Q: What does ωB97X-D3(BJ) give for gaseous CH2OMe⁻ (singlet, rearranged, anion of: methoxymethyl radical)?
A: The ZPVE is 1.765 eV, the lowest harmonic frequency is 277 cm-1 and the highest ν_harm is 3084 cm-1.

Q: What does ωB97X-D3(BJ) give for gaseous InMe2(PH3)⁻ (singlet, in loosely held pieces, anion of: dimethyl(phosphine)indium)?
A: The ZPVE is 2.524 eV.

Task: estimate the ωB97X-D3(BJ) result for gaseous GaH2F (name: fluorodihydridogallium).
Answer: ZPVE 0.416 eV

Task: estimate the ωB97X-D3(BJ) result for gaseous TaCl5(PMe3)⁻ (doublet, anion of: pentachloro(trimethylphosphine)tantalum).
Answer: ZPVE 3.311 eV

Task: estimate the ωB97X-D3(BJ) result for gaseous PMe (name: methylphosphorus).
Answer: ZPVE 0.981 eV, lowest harmonic frequency 724 cm-1 and highest ν_harm 3124 cm-1

Q: What does ωB97X-D3(BJ) give for gaseous Al(SiMe3)Cl2 (name: dichloro(trimethylsilyl)aluminium)?
A: The ZPVE is 3.147 eV.

Task: estimate the ωB97X-D3(BJ) result for gaseous CdO⁺ (doublet, cation of: cadmium monoxide).
Answer: ZPVE 0.034 eV and ωe 553 cm-1

Q: What does ωB97X-D3(BJ) give for gaseous AlCl3(NH3) (name: amminetrichloroaluminium)?
A: The ZPVE is 1.212 eV, the lowest harmonic frequency is 94 cm-1 and the highest ν_harm is 3594 cm-1.

Q: What does ωB97X-D3(BJ) give for gaseous Ti(SH)2⁺ (doublet, cation of: bis(sulfanyl)titanium)?
A: The ZPVE is 0.474 eV, the lowest harmonic frequency is 102 cm-1 and the highest ν_harm is 2690 cm-1.

Task: estimate the ωB97X-D3(BJ) result for gaseous BF2Br⁺ (doublet, cation of: bromodifluoroborane).
Answer: ZPVE 0.272 eV

Q: What does ωB97X-D3(BJ) give for gaseous IrO2I2⁺ (singlet, rearranged, cation of: diiododioxoiridium)?
A: The ZPVE is 0.209 eV, the lowest harmonic frequency is 54 cm-1 and the highest ν_harm is 1124 cm-1.

Task: estimate the ωB97X-D3(BJ) result for gaseous AcOnBu⁻ (doublet, in loosely held pieces, anion of: butyl acetate) (remark: the ion is at best metastable).
Answer: ZPVE 4.541 eV

Task: estimate the ωB97X-D3(BJ) result for gaseous IrO4 (name: iridium tetroxide).
Answer: ZPVE 0.333 eV, lowest harmonic frequency 213 cm-1 and highest ν_harm 1025 cm-1

Task: estimate the ωB97X-D3(BJ) result for gaseous Mg(OH)(OEt) (name: ethoxo(hydroxo)magnesium).
Answer: ZPVE 2.243 eV

Q: What does ωB97X-D3(BJ) give for gaseous CBr (name: bromomethylidyne radical)?
A: The ZPVE is 0.047 eV and the ωe is 756 cm-1.

Task: estimate the ωB97X-D3(BJ) result for gaseous TeMeBr⁺ (doublet, cation of: bromo(methyl)tellurium).
Answer: ZPVE 1.022 eV, lowest harmonic frequency 108 cm-1 and highest ν_harm 3194 cm-1